Calculated properties

According to DFT-r2SCAN, a (110) slab of CoPdZn2 (space group #123) (film thickness 4.1 Å) has a mean nearest-neighbour distance of 2.469 angstrom, a film thickness measured between the outermost atomic centers of 2.677 angstrom and a minimum interatomic distance of 2.399 angstrom. According to DFT-r2SCAN, a (100) slab of Ca2MgPt2 (space group #71) (film thickness 6.4 Å) has a mean nearest-neighbour distance of 2.722 angstrom, a film thickness measured between the outermost atomic centers of 4.387 angstrom and a minimum interatomic distance of 2.559 angstrom. At the DFT-PBEsol level, a (11-20) surface slab of Ni2AgIn2 (thickness ≈ 9 Å, Co substituted for the outermost Ag) shows a mean nearest-neighbour distance of 2.507 angstrom, a height difference Δz between the highest and lowest atoms of 6.868 angstrom and a nearest-neighbour distance from a substitution site to the rest of the slab of 2.359 angstrom. At the DFT-r2SCAN level, the (100) surface of Ru4Ir4Ni (space group I4/mmm) (8.0 Å film) shows a mean nearest-neighbour distance of 2.556 angstrom, a film thickness measured between the outermost atomic centers of 6.509 angstrom and a minimum interatomic distance of 2.512 angstrom. At the DFT-r2SCAN level, the (10-10) surface of Zr3Ti3SiAs2 (space group P-62m) (17.9 Å film) shows a mean nearest-neighbour distance of 2.649 angstrom, a film thickness measured between the outermost atomic centers of 16.61 angstrom and a minimum interatomic distance of 2.521 angstrom. According to DFT-r2SCAN, a (110) slab of CaMg4La5 (space group #123) (film thickness 11.1 Å) has a mean nearest-neighbour distance of 3.394 angstrom, a film thickness measured between the outermost atomic centers of 8.525 angstrom and a minimum interatomic distance of 3.287 angstrom. According to DFT-r2SCAN, a (101) slab of Y3AgZn2 (space group #123) (film thickness 10.1 Å) has a mean nearest-neighbour distance of 3.011 angstrom, a film thickness measured between the outermost atomic centers of 8.828 angstrom and a minimum interatomic distance of 2.931 angstrom. At the DFT-r2SCAN level, a (100) slab of BaSr2CaSb2O (space group #107) (film thickness 12.3 Å) shows a mean nearest-neighbour distance of 2.784 angstrom, a film thickness measured between the outermost atomic centers of 10.58 angstrom and a minimum interatomic distance of 2.261 angstrom. According to DFT-r2SCAN, a (11-20) slab of NbRuGe (space group #187) (film thickness 4.2 Å) has a mean nearest-neighbour distance of 2.554 angstrom, a film thickness measured between the outermost atomic centers of 2.788 angstrom and a minimum interatomic distance of 2.514 angstrom. At the DFT-r2SCAN level, a (110) slab of TiTaNbRh (space group #216) (film thickness 4.5 Å) shows a mean nearest-neighbour distance of 2.593 angstrom, a film thickness measured between the outermost atomic centers of 2.382 angstrom and a minimum interatomic distance of 2.558 angstrom. According to DFT-r2SCAN, a (110) slab of ScTi4Ir5 (space group #123) (film thickness 8.3 Å) has a mean nearest-neighbour distance of 2.597 angstrom, a film thickness measured between the outermost atomic centers of 6.773 angstrom and a minimum interatomic distance of 2.471 angstrom. At the DFT-r2SCAN level, a (100) slab of W3Al8 (space group #12) (film thickness 4.5 Å) shows a mean nearest-neighbour distance of 2.618 angstrom, a film thickness measured between the outermost atomic centers of 3.715 angstrom and a minimum interatomic distance of 2.404 angstrom. At the DFT-PBEsol level, a (100) slab of NdIrSi3 (space group #107) (film thickness 6.3 Å) shows a mean nearest-neighbour distance of 2.492 angstrom, a film thickness measured between the outermost atomic centers of 4.328 angstrom and a minimum interatomic distance of 2.300 angstrom. At the DFT-r2SCAN level, the (11-20) surface of SrHfB2C2 (space group P-3m1) (8.9 Å film) shows a mean nearest-neighbour distance of 1.976 angstrom, a film thickness measured between the outermost atomic centers of 9.332 angstrom and a minimum interatomic distance of 1.604 angstrom. According to DFT-PBEsol, a (100) slab of GdRuSi (space group #129) (film thickness 4.2 Å) has a mean nearest-neighbour distance of 2.455 angstrom, a film thickness measured between the outermost atomic centers of 2.049 angstrom and a minimum interatomic distance of 2.357 angstrom. According to DFT-r2SCAN, a (110) slab of V5Mo4 (space group #139) (film thickness 6.4 Å) has a mean nearest-neighbour distance of 2.588 angstrom, a film thickness measured between the outermost atomic centers of 4.379 angstrom and a minimum interatomic distance of 2.581 angstrom.